Calculated properties

| crystal | space group | case | functional | remark | result |
|---|---|---|---|---|---|
| Cd₃Hg₃S₄Te₂ | P3m1 | - | HSE | - | calculated electronic gap between occupied and empty levels 0.024 eV |
| Co₃Ag₃Cu₂ | R3m | - | PET-OMat-S (machine-learned potential) | - | bulk modulus K 127 GPa |
| CuNi2AlTe4 | I-4 | - | GGA-PBEsol | - | calculated electronic band gap 0.0 eV |
| Ca5Se4Te | I4/m | (001) surface, 6.0 Å film | HSE12+SOC | - | E_vac − E_CBM 2.0 eV |
| L10 NiFe | - | Ni-site vanadium, doped with 25% vanadium | PBEsol+DMFT | - | largest lasting magnetic moment of any d shell in the paramagnetic regime 1.643 Bohr magnetons; instantaneous d-shell moment (maximum over sites) 2.293 Bohr magnetons |
| RaRhF₆(112̄0) | R3̄m | slab thickness = 11.4 Å | HSE | - | E_vac − E_CBM 7.0 eV |
| Pd₂GeSi | P4mm | Pd-site Pt (10-fold site), 1 out of 16 | r²SCAN | - | lattice parameter along the a axis 3.444 Å; c-axis length 5.054 Å; doped-site bond distance d_avg, averaged over the 10 nearest neighbours 2.728 Å; volume change per atom 0.173 % |
| Al₃Ga₅As₇Sb | Pm | - | HSE | - | calculated electronic band gap 1.1 eV |
| AgPtCu₁₀ | I4/mmm | - | DFT-LDA | doubtful: it includes the strain energy of another functional's geometry | ΔEf 0.0 eV per atom |
| YLuTa2O8 | I-4 | - | HSE | - | calculated electronic band gap 6.0 eV |
| InSb-I | - | In-site Ge, 1 out of 16 | GGA-PBEsol | doubtful | ΔE_sub 0.7 eV |
| HfTiPd₂Cu₂Al₂ | P4̄m2 | - | HSE | - | calculated electronic band gap 0.0 eV |
| Sc₄RhNi₂Zn | R3̄m | Rh-site Ag, 1 out of 4 | SOGGA | - | ΔE_sub 1.6 eV |
| In₆P₅As | Pm | neutral As antisite on the P site (site 3 of 5), 24-atom host supercell | SCAN+rVV10 | - | calculated widest gap in the density of states around EF 0.650 eV; calculated electronic gap between occupied and empty levels 0.650 eV |
| RbCrSe₂ | R3m | neutral Se-site vacancy (site 1 of 2), 28-atom supercell, referenced to the pure elements | PET-OMat-S (machine-learned potential) | - | formation energy 2.7 eV |
| NbGe₂ | P3₂12 | Ge-site Bi, 1 out of 18 | TM | doubtful: it includes the strain energy of another functional's geometry | ΔE_sub 1.9 eV |
| HCdOF | Pmn21 | (100) surface, 12.1 Å film | vdW-DF3-opt2 | - | E_vac − E_CBM 4.6 eV |
| TiWCr₂N₂ | P4mm | - | HSE | doubtful: it includes the strain energy of another functional's geometry | ΔEf -0.4 eV per atom |
| Y4HfN5 | I4/m | (110) surface, 21.3 Å film | r²SCAN | - | density of states within about 0.2 eV of the Fermi energy 0.204 states/eV per atom |
| PdAuO₂ | P6₃/mmc | neutral Pd-site vacancy, 32-atom host supercell | rev-vdW-DF2 | - | density of states within about 0.4 eV of the Fermi energy 0.478 states/eV per atom |
| Hg₄ZnSe₂Te₃ | R3m | - | r2SCAN+rVV10 | doubtful: it includes the strain energy of another functional's geometry | ΔEf -0.2 eV per atom |
| Zr2I2BrCl | P1 | - | rVV10 | - | ΔEf -1.4 eV per atom |
| HfZrMoN₃ | P6̄m2 | Zr-site Ta (site 1 of 2), 1 out of 8 | GGA-PBEsol | - | density of states within about 0.4 eV of the Fermi energy 0.514 states/eV per atom |
| Mg₂CdZnO₄ | I4̄2m | - | GGA-PBEsol | - | elastic modulus C13 109.8 GPa; elastic modulus C33 132.5 GPa; elastic modulus C44 59.33 GPa; Poisson's ratio νH in the Hill approximation 0.367; isotropic aggregate VP 5.964 km s⁻¹; polycrystalline shear wave velocity 2.732 km s⁻¹ |
| W₇Mo | Im3̄m | neutral W antisite on the Mo site, 32-site supercell, μ_Mo at the Mo-rich limit | SevenNet-l3i5 (machine-learned potential) | - | formation energy 0.2 eV |
| SrAg₂Te₂ | I4/mmm | - | PET-OMAD-S (machine-learned potential) | without LO-TO splitting | ω_max(Γ) 126 cm-1 |
| Ba2SrO3 | Immm | - | GGA-PBEsol | - | calculated electronic band gap 2.0 eV |
| Ca₄La | R3̄m | - | PET-OMat-S (machine-learned potential) | - | elastic modulus C44 7.58 GPa; Poisson's ratio νH in the Hill approximation 0.291; isotropic aggregate VP 3.462 km s⁻¹; polycrystalline shear wave velocity 1.878 km s⁻¹; Debye temperature from elastic constants 181.1 K |
| AgBiSF2 | Cmcm | (100) surface, 7.6 Å film | HSE | - | surface formation energy 0.2 J/m2 |
| Mn2Cr6Co | Immm | - | MACE-MPA-0 (machine-learned potential) | - | Voigt–Reuss–Hill shear modulus 91.07 GPa; E_Hill 223.2 GPa; highest Gamma-point phonon wavenumber of the calculated cell 259.8 cm-1; Poisson's ratio νH in the Hill approximation 0.225; isotropic aggregate VP 5.794 km s⁻¹; polycrystalline shear wave velocity 3.451 km s⁻¹ |
| Sr₂RuGa₃(101̄0) | P6₃/mmc | slab thickness = 9.9 Å | HSE | - | workfunction 2.3 eV |
| IrPd₂Te₆ | P3̄1m | neutral Pd-site vacancy, 27-atom supercell, referenced to the pure elements | BEEF-vdW | doubtful: it includes the strain energy of another functional's geometry | formation energy 1.3 eV |